{"formula": "4H-SiC", "sg": "P63mc", "case": "Pd on Si's site, on the hexagonal site of Si, net spin 0 μB at charge +2 and 1 μB at charge +1", "xc": "DD-r²SCAN", "remark": "such values missed their lab check", "vertical luminescence energy for conduction-band electron capture, initial defect charge +2 [eV]": 2.75, "optical ionization energy (vertical) for electron detrapping from charge +1 [eV]": 3.31, "vertical emission energy for radiative hole capture at charge state +1 [eV]": 0.20, "optical ionization energy (vertical) for hole detrapping from charge +2 [eV]": 0.75}
{"formula": "wurtzite AlN", "sg": "P6₃mc", "case": "Ru at the Al position (Ru_Al), net magnetization 1 μB (q = 0), 2 μB (q = -1)", "xc": "hybrid DFT (HSE06)", "remark": "the spin is unsure; such energies were too low in their lab check", "vertical luminescence energy for conduction-band electron capture, initial defect charge 0 [eV]": 1.39, "optical ionization energy (vertical) for electron detrapping from charge -1 [eV]": 2.84, "vertical emission energy for radiative hole capture at charge state -1 [eV]": 2.75, "optical ionization energy (vertical) for hole detrapping from charge 0 [eV]": 4.21}
{"formula": "m-O₂Zr", "case": "Os at the Zr position (Os_Zr), net magnetization 2 μB (q = +2), 3 μB (q = +1)", "xc": "HISS", "remark": "a lower electronic state was found; such values missed their lab check", "vertical luminescence energy for conduction-band electron capture, initial defect charge +2 [eV]": 2.58, "optical ionization energy (vertical) for electron detrapping from charge +1 [eV]": 5.88}
{"formula": "α-quartz O₂Si", "sg": "P3₂21", "case": "Pd at the Si position (Pd_Si), net magnetization 1 μB (q = -1), 0 μB (q = -2), metastable geometry for q = -1", "xc": "DD-r²SCAN", "remark": "a lower state was found; such values missed their lab check", "vertical luminescence energy for conduction-band electron capture, initial defect charge -1 [eV]": 2.71, "optical ionization energy (vertical) for electron detrapping from charge -2 [eV]": 5.26, "vertical emission energy for radiative hole capture at charge state -2 [eV]": 5.32, "optical ionization energy (vertical) for hole detrapping from charge -1 [eV]": 7.87}
{"formula": "Si-I", "case": "Tc in an interstitial position (Tcᵢ), net magnetization 1 μB (q = 0), 2 μB (q = -1)", "xc": "HISS", "remark": "such values missed their lab check", "vertical luminescence energy for conduction-band electron capture, initial defect charge 0 [eV]": 0.17, "optical ionization energy (vertical) for electron detrapping from charge -1 [eV]": 0.21, "vertical emission energy for radiative hole capture at charge state -1 [eV]": 1.21, "optical ionization energy (vertical) for hole detrapping from charge 0 [eV]": 1.25}
{"formula": "monoclinic HfO₂", "case": "F–H complex (F_O–Hᵢ), O sublattice position coordinated by 3 Hf atoms, mean separation 2.08 Å, total spin magnetization 1 μB (charge state +1), 0 μB (charge state 0), metastable state of the 0 defect", "xc": "DD-r²SCAN", "remark": "one charge is never the lowest (negative U); a lower electronic state was found; the host also self-traps holes; such values missed their lab check", "vertical emission energy for radiative hole capture at charge state 0 [eV]": 5.15}
{"formula": "diamond-cubic Ge", "sg": "Fd-3m", "case": "Cu on Ge's site, net spin 1 μB at charge 0 and 2 μB at charge -1", "xc": "DD-r²SCAN", "remark": "the spin is unsure; depends on the cell's size; such values missed their lab check", "vertical luminescence energy for conduction-band electron capture, initial defect charge 0 [eV]": 0.53, "optical ionization energy (vertical) for electron detrapping from charge -1 [eV]": 0.57, "vertical emission energy for radiative hole capture at charge state -1 [eV]": 0.13, "optical ionization energy (vertical) for hole detrapping from charge 0 [eV]": 0.18}
{"formula": "C", "sg": "Fd-3m", "case": "Be on C's site, net spin 1 μB at charge -1 and 0 μB at charge -2", "xc": "HISS", "remark": "such values missed their lab check", "vertical luminescence energy for conduction-band electron capture, initial defect charge -1 [eV]": 3.01, "optical ionization energy (vertical) for electron detrapping from charge -2 [eV]": 3.84, "vertical emission energy for radiative hole capture at charge state -2 [eV]": 2.18, "optical ionization energy (vertical) for hole detrapping from charge -1 [eV]": 3.01}
{"formula": "ordered Hf₀.₅Zr₀.₅O₂", "sg": "Pc", "case": "Mn at the Hf position (Mn_Hf), net magnetization 3 μB (q = 0), 4 μB (q = -1)", "xc": "HISS", "remark": "such values missed their lab check", "vertical luminescence energy for conduction-band electron capture, initial defect charge 0 [eV]": 2.79, "optical ionization energy (vertical) for electron detrapping from charge -1 [eV]": 5.89}
{"formula": "β-N₄Si₃", "case": "Si self-interstitial (Siᵢ), net magnetization 1 μB (q = +3), 0 μB (q = +2), metastable geometry for q = +2", "xc": "HISS", "remark": "such values missed their lab check", "vertical luminescence energy for conduction-band electron capture, initial defect charge +3 [eV]": 4.51, "optical ionization energy (vertical) for hole detrapping from charge +3 [eV]": 2.11}
{"formula": "GaInO₄Zn", "sg": "P2/m", "case": "F–H complex (Fᵢ–Hᵢ), no cation disorder, net spin moment per supercell 2 μB in charge state +2 and 1 μB in charge state +1", "xc": "hybrid DFT (HSE06)", "remark": "the same atoms are lower as another defect; such energies were too low in their lab check", "vertical luminescence energy for conduction-band electron capture, initial defect charge +2 [eV]": 1.78, "optical ionization energy (vertical) for hole detrapping from charge +2 [eV]": 1.24}
{"formula": "HfO₄Si", "sg": "I4₁/amd", "case": "Si monovacancy (V_Si), net magnetization 1 μB (q = -3), 0 μB (q = -4), metastable geometry for q = -4", "xc": "DD-r²SCAN", "remark": "one charge is never the lowest (negative U); such values missed their lab check", "vertical luminescence energy for conduction-band electron capture, initial defect charge -3 [eV]": 2.87, "optical ionization energy (vertical) for electron detrapping from charge -4 [eV]": 6.37, "vertical emission energy for radiative hole capture at charge state -4 [eV]": 2.21, "optical ionization energy (vertical) for hole detrapping from charge -3 [eV]": 5.72}
{"formula": "A-type La₂O₃", "case": "Zr at the La position (Zr_La), net magnetization 1 μB (q = 0), 0 μB (q = -1)", "xc": "HISS", "remark": "the host also self-traps holes; such values missed their lab check", "vertical emission energy for radiative hole capture at charge state -1 [eV]": 4.56}
{"formula": "hexagonal GaN", "case": "gallium–nitrogen divacancy (V_Ga–V_N), net magnetization 1 μB (q = -1), 0 μB (q = -2)", "xc": "hybrid DFT (HSE06)", "remark": "such energies were too low in their lab check", "vertical luminescence energy for conduction-band electron capture, initial defect charge -1 [eV]": 0.75, "optical ionization energy (vertical) for electron detrapping from charge -2 [eV]": 1.94, "vertical emission energy for radiative hole capture at charge state -2 [eV]": 1.27, "optical ionization energy (vertical) for hole detrapping from charge -1 [eV]": 2.46}
{"formula": "zinc-blende SeZn", "sg": "F4̄3m", "case": "Ni at the Zn position (Ni_Zn), net magnetization 2 μB (q = 0), 1 μB (q = -1)", "xc": "DD-r²SCAN", "remark": "such values missed their lab check", "vertical luminescence energy for conduction-band electron capture, initial defect charge 0 [eV]": 0.43, "optical ionization energy (vertical) for electron detrapping from charge -1 [eV]": 0.85, "vertical emission energy for radiative hole capture at charge state -1 [eV]": 1.96, "optical ionization energy (vertical) for hole detrapping from charge 0 [eV]": 2.38}